## Ir self-diffusion along the coincidence interface of Ir(111) with TiN(001), near-coincidence 16:11 cell, rotated through 4.3°, TiN layer under 3.6% and 0.3% in-plane strain
RPBE results
remark: the same calculation in r2SCAN missed its lab check; an idealized interface
energy barrier for iridium-vacancy migration parallel to [-101]: 1.48 eV
energy barrier for iridium-vacancy migration parallel to [1-21]: 1.48 eV
iridium self-interstitial migration barrier, [-101] direction: 1.26 eV
iridium self-interstitial migration barrier, [1-21] direction: 1.26 eV